{"compound": "Ag2CaSiTe4", "space_group": "No. 121", "method": "DD-RSH-CAM", "calculated band gap [eV]": 2.1}